PBEsol run on Pb3F4Br2 in P-3m1 finished: polycrystalline shear modulus in the Voigt-Reuss-Hill approximation = 8.58 GPa, aggregate Young's modulus Y (VRH) = 22.16 GPa, single-crystal elastic constant C11 = 47.98 GPa, single-crystal elastic constant C12 = 18.30 GPa, single-crystal elastic constant C13 = 9.38 GPa
PET-MAD-S 1.6 (machine-learned potential) run on Ga3InAs3Sb in P3m1 finished: polycrystalline shear modulus in the Voigt-Reuss-Hill approximation = 32.86 GPa, aggregate Young's modulus Y (VRH) = 82.78 GPa, single-crystal elastic constant C11 = 103.4 GPa, single-crystal elastic constant C12 = 39.44 GPa, single-crystal elastic constant C13 = 25.72 GPa, single-crystal elastic constant C33 = 128.8 GPa
MACE-MPA-0+D3(BJ) (machine-learned potential) run on Sr4Te3 in R-3m finished: polycrystalline shear modulus in the Voigt-Reuss-Hill approximation = 13.06 GPa, aggregate Young's modulus Y (VRH) = 33.36 GPa, single-crystal elastic constant C11 = 41.20 GPa, single-crystal elastic constant C12 = 13.69 GPa, single-crystal elastic constant C13 = 17.43 GPa, single-crystal elastic constant C33 = 45.54 GPa
PET-OMAD-S (machine-learned potential) run on Cd6SSe3Te2 in P3m1 finished: polycrystalline shear modulus in the Voigt-Reuss-Hill approximation = 25.26 GPa, aggregate Young's modulus Y (VRH) = 66.81 GPa, single-crystal elastic constant C11 = 92.63 GPa, single-crystal elastic constant C12 = 42.68 GPa, single-crystal elastic constant C13 = 50.94 GPa, single-crystal elastic constant C33 = 90.48 GPa
r²SCAN run on Ruddlesden-Popper ZrBa2O4 in I4/mmm finished: polycrystalline shear modulus in the Voigt-Reuss-Hill approximation = 59.39 GPa, aggregate Young's modulus Y (VRH) = 152.3 GPa, single-crystal elastic constant C11 = 228.0 GPa, single-crystal elastic constant C12 = 58.24 GPa, single-crystal elastic constant C13 = 69.97 GPa
PET-OMat-S (machine-learned potential) run on Sc4ZrHg in P4/mmm finished: polycrystalline shear modulus in the Voigt-Reuss-Hill approximation = 26.10 GPa, aggregate Young's modulus Y (VRH) = 68.77 GPa, single-crystal elastic constant C11 = 97.87 GPa, single-crystal elastic constant C12 = 31.65 GPa, single-crystal elastic constant C13 = 56.43 GPa, single-crystal elastic constant C33 = 80.70 GPa
PET-OMat-S (machine-learned potential) run on Al6Ni2CaSr in Amm2 finished: polycrystalline shear modulus in the Voigt-Reuss-Hill approximation = 32.06 GPa, aggregate Young's modulus Y (VRH) = 83.37 GPa, VRH Poisson's ratio = 0.300, polycrystalline longitudinal sound velocity = 5.658 km/s, isotropic aggregate V_S = 3.022 km/s, Θ_D (elastic) = 375.0 K
PET-OMAD-S (machine-learned potential) run on Al2CdTe4 in P-42m, with the lattice vectors of ZnAl2Te4 finished: polycrystalline shear modulus in the Voigt-Reuss-Hill approximation = 17.84 GPa, aggregate Young's modulus Y (VRH) = 46.93 GPa, single-crystal elastic constant C11 = 62.14 GPa, single-crystal elastic constant C12 = 42.76 GPa, single-crystal elastic constant C13 = 31.97 GPa, single-crystal elastic constant C33 = 49.99 GPa
PET-OMat-S (machine-learned potential) run on PdCo2Mn in P3m1 finished: polycrystalline shear modulus in the Voigt-Reuss-Hill approximation = 47.95 GPa, aggregate Young's modulus Y (VRH) = 124.4 GPa, single-crystal elastic constant C11 = 145.1 GPa, single-crystal elastic constant C12 = 38.79 GPa, single-crystal elastic constant C13 = 87.34 GPa, single-crystal elastic constant C33 = 295.6 GPa
PET-OMat-S (machine-learned potential) run on CoAuCu4 in Pmmm finished: polycrystalline shear modulus in the Voigt-Reuss-Hill approximation = 43.89 GPa, aggregate Young's modulus Y (VRH) = 119.7 GPa, VRH Poisson's ratio = 0.364, polycrystalline longitudinal sound velocity = 4.308 km/s, isotropic aggregate V_S = 1.994 km/s, Θ_D (elastic) = 285.9 K
PET-MAD-S 1.6 (machine-learned potential) run on Cu3V2Ti2 in P3m1 finished: polycrystalline shear modulus in the Voigt-Reuss-Hill approximation = 78.77 GPa, aggregate Young's modulus Y (VRH) = 199.3 GPa, single-crystal elastic constant C11 = 260.0 GPa, single-crystal elastic constant C12 = 92.44 GPa, single-crystal elastic constant C13 = 79.93 GPa, single-crystal elastic constant C33 = 249.6 GPa
PET-OMat-S (machine-learned potential) run on PtCo3Al4 in P4/mmm finished: polycrystalline shear modulus in the Voigt-Reuss-Hill approximation = 88.40 GPa, aggregate Young's modulus Y (VRH) = 227.4 GPa, single-crystal elastic constant C11 = 301.0 GPa, single-crystal elastic constant C12 = 84.93 GPa, single-crystal elastic constant C13 = 149.4 GPa, single-crystal elastic constant C33 = 228.2 GPa
PET-MAD-S 1.6 (machine-learned potential) run on Cu2PdSc2 in I4/mmm finished: polycrystalline shear modulus in the Voigt-Reuss-Hill approximation = 45.31 GPa, aggregate Young's modulus Y (VRH) = 117.9 GPa, single-crystal elastic constant C11 = 132.8 GPa, single-crystal elastic constant C12 = 85.98 GPa, single-crystal elastic constant C13 = 72.42 GPa, single-crystal elastic constant C33 = 162.2 GPa
r²SCAN run on TiCaSeO6 in P312, with the lattice vectors of CaGeSeO6 finished: polycrystalline shear modulus in the Voigt-Reuss-Hill approximation = 57.88 GPa, aggregate Young's modulus Y (VRH) = 152.8 GPa, single-crystal elastic constant C11 = 294.6 GPa, single-crystal elastic constant C12 = 157.3 GPa, single-crystal elastic constant C13 = 78.31 GPa
PET-OMat-S (machine-learned potential) run on MnTiCaP2 in I-4m2 (remark: doubtful: it relaxed to a cell whose proportions differ from the given one's by over 8%) finished: polycrystalline shear modulus in the Voigt-Reuss-Hill approximation = 36.22 GPa, aggregate Young's modulus Y (VRH) = 90.73 GPa, single-crystal elastic constant C11 = 120.8 GPa, single-crystal elastic constant C12 = 59.36 GPa, single-crystal elastic constant C13 = 35.74 GPa, single-crystal elastic constant C33 = 73.57 GPa
PET-OMat-S (machine-learned potential) run on IrCu5 in Amm2 finished: polycrystalline shear modulus in the Voigt-Reuss-Hill approximation = 47.41 GPa, aggregate Young's modulus Y (VRH) = 129.9 GPa, VRH Poisson's ratio = 0.370, polycrystalline longitudinal sound velocity = 4.504 km/s, isotropic aggregate V_S = 2.043 km/s, Θ_D (elastic) = 296.1 K
PET-OMat-S (machine-learned potential) run on Co4In3Sn3 in P2/c finished: polycrystalline shear modulus in the Voigt-Reuss-Hill approximation = 48.19 GPa, aggregate Young's modulus Y (VRH) = 125.2 GPa, VRH Poisson's ratio = 0.299, polycrystalline longitudinal sound velocity = 4.404 km/s, isotropic aggregate V_S = 2.356 km/s, Θ_D (elastic) = 299.4 K
EAM (force field) run on CuCo2Ti3 in P-3m1 finished: polycrystalline shear modulus in the Voigt-Reuss-Hill approximation = 31.16 GPa, aggregate Young's modulus Y (VRH) = 86.26 GPa, single-crystal elastic constant C11 = 212.1 GPa, single-crystal elastic constant C12 = 94.37 GPa, single-crystal elastic constant C13 = 66.52 GPa, single-crystal elastic constant C33 = 239.8 GPa
SevenNet-l3i5 (machine-learned potential) run on ZnNiY2 in P4/mmm finished: polycrystalline shear modulus in the Voigt-Reuss-Hill approximation = 9.59 GPa, aggregate Young's modulus Y (VRH) = 27.47 GPa, single-crystal elastic constant C11 = 99.68 GPa, single-crystal elastic constant C12 = 50.35 GPa, single-crystal elastic constant C13 = 53.26 GPa, single-crystal elastic constant C33 = 94.17 GPa
SevenNet-0 (machine-learned potential) run on Lu2LaO4 in Cmcm finished: polycrystalline shear modulus in the Voigt-Reuss-Hill approximation = 37.45 GPa, aggregate Young's modulus Y (VRH) = 102.4 GPa, VRH Poisson's ratio = 0.367, polycrystalline longitudinal sound velocity = 4.397 km/s, isotropic aggregate V_S = 2.017 km/s, Θ_D (elastic) = 279.1 K
PET-MAD-S 1.6 (machine-learned potential) run on Cu7Hg3 in C2/m finished: polycrystalline shear modulus in the Voigt-Reuss-Hill approximation = 29.74 GPa, aggregate Young's modulus Y (VRH) = 82.04 GPa, VRH Poisson's ratio = 0.379, polycrystalline longitudinal sound velocity = 3.545 km/s, isotropic aggregate V_S = 1.564 km/s, Θ_D (elastic) = 216.6 K
MACE-MPA-0 (machine-learned potential) run on Ru5Ag4 in I4/mmm finished: polycrystalline shear modulus in the Voigt-Reuss-Hill approximation = 74.34 GPa, aggregate Young's modulus Y (VRH) = 191.8 GPa, single-crystal elastic constant C11 = 347.7 GPa, single-crystal elastic constant C12 = 54.55 GPa, single-crystal elastic constant C13 = 102.4 GPa, single-crystal elastic constant C33 = 189.6 GPa
PBEsol run on AsNi2GaO6 in R3, with the lattice vectors of SbNi2GaO6 finished: polycrystalline shear modulus in the Voigt-Reuss-Hill approximation = 56.41 GPa, aggregate Young's modulus Y (VRH) = 148.8 GPa, single-crystal elastic constant C11 = 256.2 GPa, single-crystal elastic constant C12 = 109.9 GPa, single-crystal elastic constant C13 = 70.82 GPa, single-crystal elastic constant C33 = 223.2 GPa
PET-OMat-S (machine-learned potential) run on KCsGe2H6 in Pm finished: polycrystalline shear modulus in the Voigt-Reuss-Hill approximation = 5.44 GPa, aggregate Young's modulus Y (VRH) = 13.79 GPa, VRH Poisson's ratio = 0.268, polycrystalline longitudinal sound velocity = 2.547 km/s, isotropic aggregate V_S = 1.435 km/s, Θ_D (elastic) = 174.1 K
EAM (force field) run on Ni5Pd4PtFe2 in Pm finished: polycrystalline shear modulus in the Voigt-Reuss-Hill approximation = 48.23 GPa, aggregate Young's modulus Y (VRH) = 131.5 GPa, VRH Poisson's ratio = 0.364, polycrystalline longitudinal sound velocity = 4.490 km/s, isotropic aggregate V_S = 2.079 km/s, Θ_D (elastic) = 298.6 K
PET-MAD-S 1.6 (machine-learned potential) run on Ru3WNbTa in P4mm finished: polycrystalline shear modulus in the Voigt-Reuss-Hill approximation = 44.04 GPa, aggregate Young's modulus Y (VRH) = 123.6 GPa, single-crystal elastic constant C11 = 332.3 GPa, single-crystal elastic constant C12 = 106.9 GPa, single-crystal elastic constant C13 = 187.9 GPa, single-crystal elastic constant C33 = 290.1 GPa
PET-MAD-S 1.6 (machine-learned potential) run on BaSeCl in Immm (remark: doubtful: the cell is unstable against strain in DFT) finished: polycrystalline shear modulus in the Voigt-Reuss-Hill approximation = 11.73 GPa, aggregate Young's modulus Y (VRH) = 30.73 GPa, VRH Poisson's ratio = 0.309, polycrystalline longitudinal sound velocity = 3.221 km/s, isotropic aggregate V_S = 1.692 km/s, Θ_D (elastic) = 173.9 K
MACE-MPA-0 (machine-learned potential) run on WMnFeGa in F-43m finished: polycrystalline shear modulus in the Voigt-Reuss-Hill approximation = 84.69 GPa, aggregate Young's modulus Y (VRH) = 224.3 GPa, single-crystal elastic constant C11 = 273.6 GPa, single-crystal elastic constant C12 = 182.3 GPa, single-crystal elastic constant C44 = 128.0 GPa, VRH Poisson's ratio = 0.324
PET-OMat-S (machine-learned potential) run on In6Al2Sb3As5 in R3m finished: polycrystalline shear modulus in the Voigt-Reuss-Hill approximation = 23.84 GPa, aggregate Young's modulus Y (VRH) = 61.00 GPa, single-crystal elastic constant C11 = 80.87 GPa, single-crystal elastic constant C12 = 30.20 GPa, single-crystal elastic constant C13 = 25.46 GPa, single-crystal elastic constant C33 = 90.41 GPa
PET-OMAD-S (machine-learned potential) run on Al4Ag3 in R-3m finished: polycrystalline shear modulus in the Voigt-Reuss-Hill approximation = 38.64 GPa, aggregate Young's modulus Y (VRH) = 102.1 GPa, single-crystal elastic constant C11 = 131.8 GPa, single-crystal elastic constant C12 = 68.97 GPa, single-crystal elastic constant C13 = 72.49 GPa, single-crystal elastic constant C33 = 176.3 GPa
MEAM (force field) run on Ni2FeCo in I-4m2 finished: polycrystalline shear modulus in the Voigt-Reuss-Hill approximation = 83.88 GPa, aggregate Young's modulus Y (VRH) = 219.8 GPa, VRH Poisson's ratio = 0.310, polycrystalline longitudinal sound velocity = 5.974 km/s, isotropic aggregate V_S = 3.135 km/s, Θ_D (elastic) = 465.3 K
SevenNet-0 (machine-learned potential) run on Sn2SeO5 in P-421c finished: polycrystalline shear modulus in the Voigt-Reuss-Hill approximation = 9.29 GPa, aggregate Young's modulus Y (VRH) = 23.08 GPa, single-crystal elastic constant C11 = 18.33 GPa, single-crystal elastic constant C12 = 8.37 GPa, single-crystal elastic constant C13 = 12.19 GPa, single-crystal elastic constant C33 = 47.10 GPa